{"compound": "zinc-blende InP", "space_group": "F-43m", "system": "interstitial P, charge +2, spin 1/2, about C3v symmetry, nucleus: P with 3 P at 2.34 Å and 3 In at 2.91 Å, part of the defect and with the most spin", "method": "r2SCAN on HSE06 geometries", "remark": "this charge is never the stable one; the isotropic part lacks core polarization", "A_iso(³¹P) [MHz]": 536, "axial hyperfine parameter b of phosphorus-31 (with A∥ = a + 2b) [MHz]": 177}
{"compound": "AlAs", "space_group": "F-43m", "system": "in tension along [111], other stresses relaxed", "method": "r²SCAN", "remark": "not checked against measurements", "engineering strain corresponding to the ideal tensile strength [%]": 17.5}
{"compound": "amorphous indium gallium zinc oxide with an atomic ratio of In:Ga:Zn = 3:1:2", "system": "Zn atom (bonded to 4 O; 3.30 Å from the defect) at an O vacancy holding two H (charge 0; as two H on metals; the missing O was bonded to 2 In and 1 Ga; nearest metals Ga at 1.8 Å, In at 2.1 Å, In at 2.4 Å, Ga at 3.4 Å and Zn at 3.5 Å)", "method": "r²SCAN", "remark": "not checked against measurements; a learned potential made the glass; with the core hole its sign may differ", "initial-state ΔBE(Zn 1s) vs. the Zn mean in the defect-free film [eV]": -0.34, "initial-state zinc 1s core-electron binding energy minus that of the same atom without the defect [eV]": -0.01}
{"compound": "the reaction Ti(CH3)2(Cp)* → Ti(CH3)2* + (Cp)* on Al-terminated Al3Ti(110)", "method": "RPBE//rev-vdW-DF2", "remark": "only an estimate, as no saddle converged", "reaction barrier measured from the adsorbed reactant [eV]": 1.27}
{"compound": "HfO₂(1̄11) (monoclinic, clean surface)", "system": "band of the antisymmetric C-H stretch of CH3 bonded to Si (6 modes per cell) at the reacting site after the step SiMe3(NMe2) → SiMe3* + NMe2*, 1.3 nm² supercell", "method": "rev-vdW-DF2", "remark": "the product may have lower forms", "mean bond length ⟨r⟩ of the stretching bonds [Å]": 1.103}
{"compound": "the reaction N(CH3)2* → CH3N* + CH3* on Al-terminated γ-TiAl(110)", "method": "r2SCAN+rVV10//rev-vdW-DF2", "remark": "not checked against measurements; the slab's lower magnetic state isn't used", "Δ_rE for separately adsorbed species [eV]": -0.47}
{"compound": "(2×1)-reconstructed Si(100) surface with each dimer capped by one OH and one H and all OH on the same side of the row", "system": "band of the O-H stretch of hydrogen-bonded OH bonded to Si (one mode per cell) at the reacting site after the step O-H* + Hf(NEtMe)4 → O-Hf(NEtMe)3* + HNEtMe, 1.2 nm² supercell", "method": "r2SCAN+rVV10", "remark": "the product may have lower forms; rough for a hydrogen-bonded group", "band position with Morse anharmonic correction [cm-1]": 2755}
{"compound": "gas-phase dissociative ionization e⁻ + WF5(NHMe) → WF5⁺ + NHMe + 2 e⁻", "method": "PBE0-D3(BJ)//ωB97X-D3(BJ)", "remark": "not checked against measurements", "reaction threshold energy from thermochemistry at 0 K [eV]": 12.23}
{"compound": "Σ17(530)[001] STGB in diamond-cubic C", "method": "HSE", "remark": "from thin grains and few k-points, so it can be tenths of an eV off", "calculated Eg [eV]": 4.85, "topmost occupied level with respect to the bulk VBM [eV]": -0.18, "lowest unoccupied level relative to the bulk conduction band minimum [eV]": -0.69}
{"compound": "rutile SnO2", "space_group": "P42/mnm", "system": "Hf on Sn's site, with the pure elements as reservoirs", "method": "HSE", "remark": "a hybrid suits this metal reservoir poorly; not checked against measurements", "defect formation energy at mid-gap [eV]": -5.57, "defect charge state q (E_F at midgap) [e]": 0.00, "energy of formation for net charge 0 with the electron chemical potential at the VBM [eV]": -5.57}
{"compound": "RuF₅* + AlCl₃* → AlCl₃F* + RuF₄* step on the (100) surface of RuAl with Al termination", "method": "r2SCAN+rVV10//rev-vdW-DF2", "remark": "the same calculation in rev-vdW-DF2 missed its lab check", "E_a relative to separately adsorbed reactants [eV]": 0.65}
{"compound": "Cl–Cr pair (neutral atoms, isolated)", "system": "lowest-energy state found, zero impact parameter, as a function of c.m. collision energy", "method": "scalar-relativistic PBE0", "remark": "not checked against measurements", "minimum approach distance at an energy of 1000 eV [Å]": 0.4707, "minimum approach distance at an energy of 3000 eV [Å]": 0.3113}
{"compound": "gas-phase dissociative ionization e⁻ + ZnEt(NHMe) → Zn(NHMe)⁺ + C2H5 + 2 e⁻", "method": "CCSD(T)//ωB97X-D3(BJ)", "remark": "not checked against measurements; a ground state's spin is unsure; spin-contaminated", "reaction threshold energy from thermochemistry at 0 K [eV]": 10.85}
{"compound": "Ru(0001), with a quarter layer of O in hcp hollows (2×2)", "system": "surface Ru atom (bonded to H, O and 9 Ru, and to C of the adsorbate; 1.0 Å below the adsorbate-free surface's top heavy atom) beside the adsorbed product of the step RuCp2 → C10H9Ru* + H* (RuCp2 dissociates at a C-H bond of a ring), coverage 0.99 per nm²", "method": "r2SCAN on r2SCAN+rVV10 geometries", "remark": "the product may have lower forms", "Ru Bader charge (ground state) [e]": 0.39, "final-state partial charge on Ru from Bader analysis, including the charge of the core hole [e]": 0.05}
{"compound": "P2O5-SiO2 glass with an atomic ratio Si:P of 8:1 (model composition Si₃₂P₄O₇₄)", "system": "reaction Si-O + H2 → Si-H + H-O of one molecule with one Si-O bond, for one representative 1.63 Å Si–O bond, attacked Si coordinated by 4 O, leaving O by 2 Si, Si–O–Si angle 130°", "method": "transition-state theory on r2SCAN+rVV10", "remark": "not checked against measurements; the glass is a bond-switching model; may be several orders of magnitude too high; no tunnelling or back reaction", "base-10 logarithm of the unimolecular rate constant in s⁻¹ for reaction of the pre-reactive complex at 25 °C": -37.9, "log10 of the number of reactions per bond per second at 25 °C when equilibrated with the gas at 1 bar": -39.1}
{"compound": "a-Si₃N₄ with 4.3 NH₂/nm² and 4.3 NH/nm²", "system": "reaction N-[C4H8O]* + Mo(NtBu)2(NMe2)2 → N-Mo(NtBu)2(NMe2)* + [C4H8O]NMe2* (Mo(NtBu)2(NMe2)2 = bis(tert-butylimido)bis(dimethylamido)molybdenum) at a full inhibitor layer of butanal (bound by butanal → C4H8O*; 0.9 per nm²), 1.16 nm² slab cell, gas phase at 10 Pa", "method": "transition-state theory on HSE06-D3(BJ)//r2SCAN+rVV10", "remark": "not checked against measurements; crowded by its periodic images; from a constrained structure, not a true saddle; its edge-sharing tetrahedra may be unusually reactive; one patch of a glass that a learned potential made; the slab has a lower form; with estimated vibrations", "log10 of the forward rate constant from the adsorbed state (s⁻¹) at 250 °C": -42.0}
{"compound": "bare C54-TiSi₂(001) slab", "system": "reaction Hf(NMe2)4 → Hf(NMe2)3* + NMe2* (Hf(NMe2)4 = tetrakis(dimethylamido)hafnium) at a full inhibitor layer of bis(dimethylamino)dimethylsilane (bound by SiMe2(NMe2)2 → SiC4H12N* + C2H6N*; 1.3 per nm²), less one molecule per cell,, 1.57 nm² surface unit cell", "method": "r2SCAN+rVV10", "remark": "not checked against measurements; the slab has a lower form", "apparent barrier (transition state vs. separated reactants) [eV]": -2.68, "energy barrier with respect to the adsorbed state [eV]": 0.52, "increase in TS energy caused by the inhibitor, relative to the uninhibited surface, each at its best site [eV]": 0.14, "reaction energy from the separated reactants to the adsorbed products [eV]": -3.04}
{"compound": "HCO* dissociation to CH* + O* on the CoSi₂(110) surface exposing both Co and Si", "method": "rev-vdW-DF2", "remark": "not checked against measurements", "Δ_rE for separately adsorbed species [eV]": -1.52}
{"compound": "gas-phase dissociative ionization e⁻ + WF5(SMe) → WF5 + SMe⁺ + 2 e⁻", "method": "B2GP-PLYP-D3(BJ)//ωB97X-D3(BJ)", "remark": "not checked against measurements", "reaction threshold energy from thermochemistry at 0 K [eV]": 11.62}
{"compound": "clean (100)-oriented TiN surface", "system": "reaction [C5H7O2]* + MoOF4 → F* + [C5H7O2]MoOF3* at a full inhibitor layer of acetylacetone (enol) (bound by Hacac → C5H7O2* + ½ H2; 3.4 per nm²), 1.78 nm² surface unit cell", "method": "rev-vdW-DF2//r2SCAN+rVV10", "remark": "not checked against measurements; its electronic state is in doubt; the adsorbed precursor is ionized, so this holds only at about one per cell", "energy barrier with respect to the adsorbed state [eV]": 1.72}
{"compound": "ordered Ge₀.₂₅Si₀.₇₅", "space_group": "P4̄m2", "system": "Na at the Si position, ordered alloy, 2g site coordinated by 2 Si and 2 Ge, mean distance 2.38 Å", "method": "HSE", "remark": "a charge may not be stable; this method missed its lab check", "(1−/0) defect level above the top of the valence band [eV]": 0.81, "(1−/0) defect level below the bottom of the conduction band [eV]": 0.11, "(2−/1−) defect level above the top of the valence band [eV]": 0.90, "(2−/1−) defect level below the bottom of the conduction band [eV]": 0.02}
{"compound": "the gas-phase dissociative ionization e⁻ + GaMe3(NCMe) → GaMe2(NCMe)⁺ + CH3 + 2 e⁻", "system": "NCMe: acetonitrile", "method": "PBE0-D3(BJ)//ωB97X-D3(BJ)", "remark": "not checked against measurements", "reaction threshold energy from thermochemistry at 0 K [eV]": 7.84}
{"compound": "low quartz (SiO₂)", "system": "Pd interstitial, lowest-energy structure on the migration pathway", "method": "r²SCAN", "remark": "a rival form or path lies close; not checked against measurements", "lowest eigenvalue of the elastic dipole tensor in charge state 0 (positive for lattice expansion) [eV]": 2.0, "intermediate eigenvalue of the elastic dipole tensor in charge state 0 (positive for lattice expansion) [eV]": 3.4, "P_1 in the 0 charge state (elastic dipole principal values ordered P_1 ≥ P_2 ≥ P_3, positive for dilatation of the crystal) [eV]": 6.9}
{"compound": "adsorbate-free Cu(111) against model SiOCH (methylated a-SiO₂, 2.8 Si-bound CH₃ and 1.4 OH per square nanometre)", "system": "initial uptake of tricarbonyl(1,3-cyclohexadiene)ruthenium after the inhibitor bis(dimethylamino)dimethylsilane (100 Pa; a full layer wherever it stays), precursor supplied at 10 Pa", "method": "transition-state theory on r2SCAN+rVV10 (no better than guessing on published processes)", "remark": "this method missed its lab check on sticking probabilities; first steps on ideal surfaces, not a film's selectivity; one patch of a glass that a learned potential made; the slab may have a lower form; this approach missed its lab check on selectivity; uptake on SiOCH may be too high", "log10(R_Cu(111)/R_SiOCH) for uptake at 150 °C": 21.6, "log10(R_Cu(111)/R_SiOCH) for uptake at 250 °C": 18.3}